Calculated properties

formula; system; functional; remark; result
α-cristobalite SiO2(101) with 4.9 single silanols per nm²; "reaction O-SiMe3* + SiCl4 → O-SiCl3* + SiMe3Cl (inhibitor's displacement; following O-H* + SiMe3(NMe2) → O-SiMe3* + HNMe2; the grafted Si is bonded to one O of the surface), 1.63 nm² cell"; r2SCAN+rVV10; -; "Bader charge on the reacting O atom in the transition state -1.66 e; Bader charge on the reacting Cl atom in the transition state -0.74 e"
amorphous Al2O3 with 7.2 OH per nm²; reaction O-H* + SiMe2(nOct)(NMe2) → O-SiMe2(nOct)* + HNMe2 (SiMe2(nOct)(NMe2) = (dimethylamino)dimethyl(octyl)silane), 2.22 nm² cell; r2SCAN+rVV10; "one patch of a glass that a learned potential made; the slab has a lower form"; "Bader charge on the reacting O atom in the transition state -1.70 e; Bader charge on the reacting H atom in the transition state 0.48 e; Bader charge on the reacting Si atom in the transition state 2.99 e; Bader charge on the reacting N atom in the transition state -1.21 e"
a-HfO2 with a surface OH coverage of 6.7 per nm²; "reaction O-H* + HfI4 → O-HfI3* + HI at a full inhibitor layer of trimethoxy(propyl)silane (bound by Si(nPr)(OMe)3 + H* → SiC5H13O2* + CH4O; 2.5 per nm²), 1.19 nm² surface unit cell"; r2SCAN+rVV10; "an unconfirmed saddle; one patch of a glass that a learned potential made"; "Bader charge on the reacting O atom in the transition state -1.24 e; Bader charge on the reacting H atom in the transition state 0.22 e; Bader charge on the reacting Hf atom in the transition state 2.40 e; Bader charge on the reacting I atom in the transition state -0.28 e"